crystal  symmetry  case  theory  remark  result
AlN  -  B_Al–Va_N complex, charge 0, spin 1/2, about Cs symmetry, nucleus: N with 1 B at 1.62 Å and 3 Al at 1.91 to 1.94 Å, 1.62 Å from the atom with the most spin, mean of 2 alike  r2SCAN on HSE06 geometries  in a test radical the isotropic part was over 25% off the all-electron value  ¹⁴N isotropic hyperfine coupling constant 11.8 MHz; ¹⁴N dipolar HFCC A_dip (A∥ = A_iso + 2A_dip) 1.71 MHz
GaN  -  In_Ga–Mg_Ga complex, charge 0, spin 1/2, about C1 symmetry, nucleus: N with 3 Ga at 1.91 Å and 1 Mg at 2.05 Å, with the most spin  DD-PBE0 on HSE06 geometries  may not be the lowest state of this charge; the cell is far too small for this state; sensitive to the k-mesh  ¹⁴N isotropic hyperfine coupling constant 2.04 MHz; ¹⁴N dipolar HFCC A_dip (A∥ = A_iso + 2A_dip) 3.72 MHz; ¹⁴N NQCC -1.42 MHz; spin-up minus spin-down electron count in the atom's Voronoi cell 0.071 electrons
h-BN  P63/mmc, no. 194  Mg_B–O_N complex, at the measured lattice, charge -1, spin 1/2, about Cs symmetry, nucleus: N with 3 B at 1.43 to 1.45 Å, 4.11 Å from the atom with the most spin, mean of 2 alike  r2SCAN on HSE06 geometries  in a test radical the isotropic part was over 25% off the all-electron value  ¹⁴N isotropic hyperfine coupling constant 0.69 MHz; ¹⁴N dipolar HFCC A_dip (A∥ = A_iso + 2A_dip) 0.13 MHz